DFT results

cubic Y4Si3(110) surface (I-43d), top layer YSi, then 2 Y by r²SCAN -> work function Φ 3.32 eV
orthorhombic Ga2Ca5Sb6(010) surface (Pbam), top layer Sb, then Sb and Ca, from the bulk band edges by r²SCAN+rVV10 -> conduction band minimum below the vacuum level 3.79 eV
tetragonal GaZn2PN4 (I-4), europium substituting for zinc, Wyckoff 2c, x = 0, y = 0.5, z = 0.25, at equilibrium with the competing phases the host would decompose into by r²SCAN with HSE06 band edges -> formation energy (E_F = E_g/2) 2.87 eV
double perovskite MnNiY2O6(111) surface, top layer 3 O, then O, from the bulk band edges by HSE -> conduction band minimum below the vacuum level 4.05 eV
α-Ta2C (P-3m1), isolated Ru solute atom by r²SCAN (remark: it replaces Ta; with a chemical potential of -0.64 eV for the replaced atom) -> enthalpy of solution from the pure element 1.13 eV
triclinic Pb2B2O5 (P1), silicon substituting for boron, 1a site, fractional coordinates 0.2, 0.35, 0.01, growth limit where the defect forms most readily by r²SCAN with HSE06 band edges (remark: further charges may be stable) -> formation energy (E_F = E_g/2) 0.07 eV
YScO3 (P63cm), N on O's site, site 4b at 1/3 2/3 0.25 by r²SCAN with HSE06 band edges -> zero-phonon line for electron capture in charge state 0 2.83 eV, relaxation energy for electron capture in charge state 0 1.27 eV, ⟨ħω⟩ (e⁻ capture, initial q = 0) 55 meV, lower bound on the Huang–Rhys factor S for electron capture in charge state 0 23.0, classical CC-diagram barrier to nonradiative electron trapping by a defect of charge 0 0.47 eV, emission peak energy for radiative electron capture in charge state 0 1.55 eV
FeAl0.5Si0.5 (Pm-3m), random alloy by r²SCAN -> formation enthalpy -0.25 eV/atom
rhombohedral LaAl3B4O12 (R32), neutral aluminum vacancy, at the Al-rich extreme by r²SCAN -> unrelaxed defect formation energy 14.92 eV, net magnetic moment change Δμ 1 μB
Sr2Pt2Cd (Immm), (101) surface, ending in half a plane of Cd over Sr by r²SCAN -> isotropic surface stress f (tensile positive) 1.4 N/m
AgTa2S4 (P-3m1) by r²SCAN+rVV10 -> calculated bandgap 0.00 eV
Sb2TeS2 (R3m), Te vacancy by r²SCAN+rVV10 with HSE06 band edges (remark: further charges may be stable) -> zero-phonon line for hole capture in charge state 0 0.53 eV, d_FC (hole capture, initial charge state 0) 0.22 eV, mean phonon energy of the q → q + 1 hole-capture transition with q = 0 16 meV, classical nonradiative hole-trapping barrier (defect charge 0 before capture) 0.11 eV, luminescence band maximum for radiative capture of a hole by the defect with charge 0 0.31 eV, spectral width of the emission at T = 300 K (h⁺ capture, initial q = 0) 0.26 eV